Calculated properties

diamond cubic Si (space group Fd3̄m), Cl–C defect pair (Clᵢ–C(Si)), charge +1, C1 symmetry, atom: the defect's Cl, with 2 Si as neighbours; r2SCAN; highest single-atom vibrational wavenumber with all other atoms frozen: 404 cm-1; second-highest vibrational wavenumber from the single-atom partial Hessian (all other atoms frozen): 220 cm-1; Einstein wavenumber along the softest principal axis (all other atoms fixed): 87 cm-1
β-Si3N4 (space group P63/m), C on N's site next to interstitial O, charge 0, Cs symmetry, atom: the defect's C, with 1 O and 3 Si as neighbours; PBEsol at r2SCAN's lattice; highest single-atom vibrational wavenumber with all other atoms frozen: 864 cm-1
4H-SiC (space group P6₃mc), O–O defect pair (O(C)–O(C)), 4H polytype, charge +2, C1 symmetry, atom: the defect's O with the shorter distance to its nearest Si, with 3 Si as neighbours; r2SCAN; highest single-atom vibrational wavenumber with all other atoms frozen: 587 cm-1; second-highest vibrational wavenumber from the single-atom partial Hessian (all other atoms frozen): 535 cm-1; Einstein wavenumber along the softest principal axis (all other atoms fixed): 344 cm-1
alpha-quartz SiO2 (space group P3221), Ga on Si's site next to N on O's site, charge 0, C1 symmetry, atom: the defect's N, with 1 Si and 1 Ga as neighbours; PBEsol at r2SCAN's lattice; highest single-atom vibrational wavenumber with all other atoms frozen: 761 cm-1
m-HfO₂, Ti–N defect pair (Ti(Hf)–N(O)), charge +3, at a 3-fold site of O, C1 symmetry, atom: the defect's N, with 2 O, 1 Ti and 2 Hf as neighbours; r2SCAN (remark: the structure may be metastable in r2SCAN); highest single-atom vibrational wavenumber with all other atoms frozen: 755 cm-1; second-highest vibrational wavenumber from the single-atom partial Hessian (all other atoms frozen): 678 cm-1; Einstein wavenumber along the softest principal axis (all other atoms fixed): 549 cm-1